{"formula": "OH-terminated α-Al₂O₃(0001) with 15.3 bridging OH nm⁻²", "case": "band of the Hf-O stretch of O bonded to two Al and Hf (mixed with the skeletal bend at Al bonded to six O; Al-O stretch of O bonded to two Al and Hf; one mode per cell) at the reacting site before the step O-HfCl3* + H2O → O-HfCl2(OH)* + HCl (earlier: HfCl4 binds at O-H and loses Cl as HCl), 1.4 nm² per periodic cell", "xc": "DFT-PBEsol", "remark": "not checked against measurements", "integrated IR absorption intensity per cell, polarised along the surface normal [km/mol]": 110}